{"compound": "Sc4As3S", "space_group": "#65", "method": "r²SCAN+rVV10", "bulk modulus [GPa]": 97}
{"compound": "La4Ti3O12", "space_group": "#148", "method": "r2SCAN", "net magnetic moment [μB per atom]": 0.00}
{"compound": "ZnBe3Se4", "space_group": "#215", "method": "HSE06", "calculated least direct gap [eV]": 3.56, "calculated band gap with spin-orbit coupling [eV]": 3.41}
{"compound": "SnHPO3", "space_group": "Cc", "method": "HSE06", "calculated band gap [eV]": 4.41}
{"compound": "KGdS2", "space_group": "#166", "method": "r2SCAN", "shear modulus [GPa]": 29, "Young's modulus [GPa]": 73}
{"compound": "vacancy-ordered double perovskite Rb2SnBr6", "method": "r²SCAN with spin-orbit coupling", "linear coefficient of the conduction edge's spin splitting in r2SCAN [eV Å]": 0.00, "share of Rashba's pattern in the conduction edge's spins in r2SCAN [%]": 0.00, "valley splitting of the valence edge in r2SCAN [meV]": 0.000}
{"compound": "Sc2Rh3In", "space_group": "#164", "method": "r2SCAN", "volume [Å³ per atom]": 16.4}
{"compound": "Na2CoP2O7", "space_group": "#113", "method": "r²SCAN+U", "bulk modulus [GPa]": 56}
{"compound": "Ba8Nb7O24", "space_group": "#164", "system": "(10-12) facet", "method": "r2SCAN", "remark": "on (10−12), C next to Nb, H to Ba and Nb", "barrier to splitting gaseous CH4 in r2SCAN [eV]": 0.274, "barrier to splitting adsorbed CH4 in r2SCAN [eV]": 0.40, "transition-state energy for splitting CH4 in r2SCAN [eV]": 0.27, "energy of CH4's fragments side by side in r2SCAN [eV]": -0.09}
{"compound": "Sc2PdAl", "space_group": "#225", "system": "(110) facet", "method": "r2SCAN", "surface energy [J/m²]": 1.25}
{"compound": "TiSiO4", "space_group": "F-43m", "system": "(111) surface", "method": "r2SCAN", "remark": "may be polar", "surface energy [J/m²]": 1.37}
{"compound": "CuHg2InS4", "space_group": "#121", "system": "(001) facet, slab: large", "method": "the study of adsorption in HSE06+D4 (starting from r²SCAN's structures)", "adsorption energy of H by HSE06+D4 [eV]": 1.16}